First-principles data

r²SCAN+rVV10 gives a substrate-free MoS$_{2}$ monolayer with sulfur vacancies on 1/16 of its top-face S sites and adsorbed N$_{2}$ (molecularly adsorbed at 0.72 per nm²) a d$_{min}$(N_ads···S_surf), nonbonded of 3.66 angstrom and a largest adsorption-induced change in N-N bond length of 0.001 angstrom.